{"formula": "O3Sb2", "sg": "Pccn", "case": "ε_biax = +1% in the (010) plane", "xc": "HSEsol", "theoretical band-gap energy [eV]": 3.0, "experiment": "unstrained O3Sb2 (orthorhombic, Pccn): optical gap = 3.3 eV"}
{"formula": "AlN4Sc2Y", "sg": "Pmmm", "case": "at 5 gigapascals", "xc": "MACE-MPA-0 (machine-learned potential)", "volume [Å³ per atom]": 11}
{"formula": "Cl4Li2Mn", "sg": "Fmmm", "case": "(001) biaxial strain, ε∥ = +3%, ε⊥ = 0", "xc": "PBEsol", "remark": "doubtful", "electron effective mass [mₑ]": 8.62}
{"formula": "Al5Co2Cu3", "sg": "P4/mmm", "case": "cell parameters taken from Pt2Cu3Al5", "xc": "r²SCAN", "remark": "doubtful: the k-mesh, or the interpolation on it, may be too coarse", "DOS within ~0.2 eV of EF [states/eV per atom]": 0.303, "degree of spin polarisation around EF [%]": 3.61}